Simulation summary

tetragonal Nb<sub>4</sub>N<sub>3</sub>, at 4 GPa by SCAN -> density of states within about 0.2 eV of the Fermi energy 0.347 states/eV per atom
bcc Au by optB86b-vdW -> density of states within about 0.2 eV of the Fermi energy 0.287 states/eV per atom, average Fermi velocity 13.93 10⁵ m/s, second-order elastic constant C<sub>11</sub> 152.7 GPa, second-order elastic constant C<sub>12</sub> 161.4 GPa, second-order elastic constant C<sub>44</sub> 64.89 GPa
CoCu (space group Pm-3m) by DFT-PBE -> density of states within about 0.2 eV of the Fermi energy 0.848 states/eV per atom, average Fermi velocity 3.344 10⁵ m/s, electron spin polarization in an energy window around E<sub>F</sub> -66.41 %, maximum local spin moment 1.453 μB
GeGa2Se4, sheet by DFT-PBEsol -> density of states within about 0.2 eV of the Fermi energy 0.187 states/eV per atom
NiCuSe<sub>2</sub>S<sub>2</sub> (space group P2/m), [010]–[100] shear strain: +6.75% by DFT-PBEsol -> density of states within about 0.2 eV of the Fermi energy 0.548 states/eV per atom, E<sub>strain</sub> 3.709 meV per atom, shear stress 1.012 GPa
BiSbTe<sub>3</sub> (space group Cm), at 3 GPa by PBE+D3(BJ) (remark: doubtful) -> density of states within about 0.2 eV of the Fermi energy 0.122 states/eV per atom
Fe<sub>7</sub>Pt (space group Cmmm) by DFT-PBE -> density of states within about 0.2 eV of the Fermi energy 0.913 states/eV per atom, electron spin polarization in an energy window around E<sub>F</sub> -2.63 %, maximum local spin moment 2.689 μB
LuNi2B2C (space group I4/mmm) by rSCAN -> density of states within about 0.2 eV of the Fermi energy 0.495 states/eV per atom
Sn2Zr2CGe3 (space group R3m) by DFT-PBEsol -> density of states within about 0.2 eV of the Fermi energy 0.425 states/eV per atom
Au<sub>2</sub>MnSnS<sub>4</sub> (space group I-42m) by DFT-PBE -> density of states within about 0.2 eV of the Fermi energy 0.229 states/eV per atom, electron spin polarization in an energy window around E<sub>F</sub> 22.29 %, maximum local spin moment 3.930 μB
Fe<sub>6</sub>CoPd (space group Amm2) by DFT-PBE -> density of states within about 0.2 eV of the Fermi energy 0.760 states/eV per atom, electron spin polarization in an energy window around E<sub>F</sub> -50.20 %, maximum local spin moment 2.708 μB
ZrCuSi<sub>2</sub> (space group P4/nmm), biaxial ε<sub>∥</sub> = -3%, (001) plane by DFT-r2SCAN -> density of states within about 0.2 eV of the Fermi energy 0.326 states/eV per atom, E<sub>strain</sub> 23.09 meV per atom, mean in-plane normal stress in the tension-positive convention -8.267 GPa
NiCu<sub>3</sub>Al<sub>4</sub> (space group P4/mmm), biaxial ε<sub>∥</sub> = +1.5%, (110) plane by DFT-PBE -> density of states within about 0.2 eV of the Fermi energy 0.247 states/eV per atom
Mo<sub>3</sub>CrN<sub>4</sub> (space group P-3m1), +0.8% axial strain in the [1-100] direction by DFT-PBEsol -> density of states within about 0.2 eV of the Fermi energy 0.567 states/eV per atom, E<sub>strain</sub> 0.964 meV per atom, uniaxial stress (tension positive) 4.046 GPa
LuRh2InBi (space group I4mm) by DFT (LDA) -> density of states within about 0.2 eV of the Fermi energy 0.446 states/eV per atom
PtNi<sub>3</sub>Ge<sub>2</sub>Si<sub>2</sub> (space group P4mm), biaxial ε<sub>∥</sub> = -3%, (001) plane by DFT-PBEsol -> density of states within about 0.2 eV of the Fermi energy 0.322 states/eV per atom
Zr<sub>4</sub>C<sub>3</sub>N (space group R-3m) by WC -> density of states within about 0.2 eV of the Fermi energy 0.167 states/eV per atom
VNiSi (space group F-43m) by DFT (LDA) -> density of states within about 0.2 eV of the Fermi energy 1.392 states/eV per atom, average Fermi velocity 1.453 10⁵ m/s, electron spin polarization in an energy window around E<sub>F</sub> 70.62 %, maximum local spin moment 0.616 μB
FeCo2Pd5 (space group Pm) by PW91 -> density of states within about 0.2 eV of the Fermi energy 0.904 states/eV per atom, electron spin polarization in an energy window around E<sub>F</sub> -66.48 %, maximum local spin moment 2.965 μB
PbCuS<sub>2</sub> (space group P4/mmm), in the PbCuSe<sub>2</sub> lattice by DFT-r2SCAN -> density of states within about 0.2 eV of the Fermi energy 0.702 states/eV per atom, average Fermi velocity 4.223 10⁵ m/s
Ag<sub>2</sub>MnSnS<sub>4</sub> (space group I-42m), biaxially strained by +2% in the (001) plane, cell otherwise fixed by DFT-PBEsol (remark: doubtful) -> density of states within about 0.2 eV of the Fermi energy 0.070 states/eV per atom, electron spin polarization in an energy window around E<sub>F</sub> 22.83 %
WTiGe<sub>2</sub> (space group Pmm2), -1.5% axial strain in the [001] direction by DFT-r2SCAN -> density of states within about 0.2 eV of the Fermi energy 0.391 states/eV per atom, average Fermi velocity 6.313 10⁵ m/s, E<sub>strain</sub> 1.971 meV per atom, uniaxial stress (tension positive) -2.575 GPa
Ca6BiPbN2 (space group Fm-3m) by AM05 -> density of states within about 0.2 eV of the Fermi energy 0.465 states/eV per atom
NbTiSi<sub>4</sub> (space group Amm2), in the HfTiSi<sub>4</sub> lattice by MS2 -> density of states within about 0.2 eV of the Fermi energy 0.429 states/eV per atom